First-principles data

With r2SCAN, we obtain for CoAl (Pm-3m, No. 221) (under a constant hydrostatic pressure of 4 GPa, in tension along [111], other stresses relaxed, stress and strain counted from the hydrostatic state) (remark: run without spin, though a magnetic state lies lower at the highest stress) a volumetric strain at a tensile strain of 15% of 8.8 %, a volumetric strain at a tensile strain of 17.5% of 10.1 %, a volumetric strain at a tensile strain of 20% of 11.4 %, a volumetric strain at a tensile strain of 22.5% of 12.6 %, a volumetric strain at a tensile strain of 25% of 13.8 % and a volumetric strain at a tensile strain of 27.5% of 15.0 %.
Calculations on a complex of a F interstitial defect and Mn replacing Ga in GaN (charge +2, spin 1/2, about Cs symmetry, nucleus: Ga with 4 N at 1.92 to 2.01 Å, 3.04 Å from the atom with the most spin, mean of 2 alike) with DD-PBE0 on HSE06 geometries (remark: may be spin-contaminated) yield a ⁶⁹Ga quadrupole coupling constant of 24.7 MHz and a spin density integrated over the atom's Voronoi cell of 0.005 electrons.
Calculations on an O atom (bonded to 3 In and 1 Zn; 2.89 Å from the defect) at an O vacancy (charge +2; the missing O was bonded to 2 In and 2 Zn; nearest metals In at 2.1 Å, Zn at 2.2 Å, In at 2.6 Å, Zn at 2.8 Å and In at 3.4 Å) in a-InGaZnO (In:Ga:Zn = 5:1:3) with r2SCAN (remark: not checked against measurements; a learned potential made the glass; without the cell's charged background, about 0.2 eV higher per unit of positive charge; with the core hole its sign may differ) yield an initial-state chemical shift of the O 1s binding energy from its mean in the defect-free film of 0.40 eV and an initial-state O 1s core-level binding energy shift relative to the same atom in the defect-free structure of 0.10 eV.
With harmonic transition-state theory on r2SCAN+rVV10//rev-vdW-DF2, we obtain for Ru(hfac)* + O* to Ru* + CF3C(O)2CHC(CF3)O* on ruthenium(0001) (hfac: hexafluoroacetylacetonate) (remark: the same calculation in rev-vdW-DF2 missed its lab check on barriers; the saddle is only one stage's, and another may be higher; the barrier may be far too high, as the path may not begin at the reactant's lowest pose; DFT didn't follow the whole path) a log10 of the forward rate constant in site⁻¹ s⁻¹ at 200 °C and unit coverages of -7.5, a log10 of the forward rate constant in site⁻¹ s⁻¹ at 300 °C and unit coverages of -4.0, a log10 of the forward rate constant in site⁻¹ s⁻¹ at 400 °C and unit coverages of -1.5 and a log10(k_rev/s⁻¹) at 300 °C, per site at unit coverages of 7.0.
Calculations on H interstitial near the nitrided SiO2–4H-SiC(11-20) interface (3.7 Å into the 4H-SiC from interface 1, bonded to 1 C + 1 Si at charge +1, bonded to 3 Si at charge -1) with TASK (remark: one site in one model; the same calculation in HSE06 missed its lab check) yield a spacing of the (q/q−1) and (q+1/q) charge transition levels, U_eff = ε(q/q−1) − ε(q+1/q), at q = 0 of -1.41 eV.
Calculations on a complex of S on a lattice site and Pt on a lattice site in Si (charge 0, spin 1, about C3v symmetry, nucleus: Si with 4 Si at 2.35 to 2.36 Å, 5.81 Å from the atom with the most spin, mean of 3 alike) with DD-PBE0 on HSE06 geometries (remark: the ground state is unsure; sensitive to the k-mesh; the isotropic part lacks core polarization) yield a Fermi-contact hyperfine coupling a for silicon-29 of -7.59 MHz and a b(²⁹Si) (A∥ = a + 2b) of -0.48 MHz.
With r2SCAN with semicore states, we obtain for an In atom (bonded to 5 O at 2.06 to 2.19 Å) in amorphous In-Ga-Zn oxide (In:Ga:Zn = 1:2:1) (defect-free, quenched sample 5) (remark: such values missed their lab check, which had only other elements; a learned potential made the glass) a ¹¹⁵In quadrupolar coupling constant C_Q of 360 MHz.
With rev-vdW-DF2, we obtain for Al(CH3)3 adsorbed on Al/Ni-terminated NiAl(110) precovered with 3.0 (EtCp) per nm² (1.64 nm² cell) (remark: it may split as it lands) a net QTAIM charge on the adsorbate of -0.02 e, a change in surface work function after adsorption of 0.46 eV and a top harmonic vibrational frequency of the adsorbed species of 3001 cm^-1.
With r2SCAN on HSE06 geometries, we obtain for a complex of a single vacancy and a single vacancy in cubic diamond (C) (charge -1, spin 1/2, about Cs symmetry, nucleus: C with 3 C at 1.50 to 1.51 Å, 3.05 Å from the atom with the most spin) (remark: may be spin-contaminated) a spin density integrated over the atom's Voronoi cell of 0.429 electrons.
Calculations on a complex of Y replacing Zr and C replacing O in ordered Hf0.5Zr0.5O2 (Pc, No. 7) (polar orthorhombic phase, Hf and Zr in alternate (001) planes, charge 0, spin 1/2, on the O site with 2 Hf and 1 Zr at a mean 2.11 Å, about C1 symmetry, nucleus: O with 1 C at 1.42 Å, 2 Hf at 2.10 to 2.88 Å and 1 Zr at 2.19 Å, 1.42 Å from the atom with the most spin) with r2SCAN on HSE06 geometries (remark: this charge is never the stable one) yield a ¹⁷O nuclear quadrupole coupling e²Qq/h of -6.91 MHz and a spin density integrated over the atom's Voronoi cell of 0.133 electrons.
Calculations on an O atom (bonded to 1 In, 1 Ga and 1 Zn; to 2 In and 1 Ga without the defect; 2.85 Å from the defect) at interstitial H (charge -1; as a hydroxyl; nearest metals Ga at 2.5 Å, In at 2.7 Å, In at 2.9 Å, In at 2.9 Å and In at 2.9 Å) in a-InGaZnO (In:Ga:Zn = 10:1:1) with HSE06 on r2SCAN geometries (remark: such values missed their lab check; a learned potential made the glass; metals trap two of the electrons, and in HSE06 such forms are almost never as stable as charge +1) yield a ¹⁷O NMR quadrupolar coupling parameter C_Q of -4.87 MHz.
Calculations on the reaction Si-C + H2S → Si-SH + H-C of one molecule with one Si-C bond in H-free amorphous silicon oxycarbide with 9 at.% C (Si42C10O64 model) (at one 1.88 Å bond picked as typical, with the attacked Si bonded to 2 O and 2 C, and the leaving C to 4 Si at angles of 87°, 109° and 139° to the bond) with r2SCAN+rVV10 (remark: not checked against measurements; the glass is a bond-switching model) yield a pre-reactive complex energy relative to the separated reactants (free molecule and empty glass) of -0.46 eV.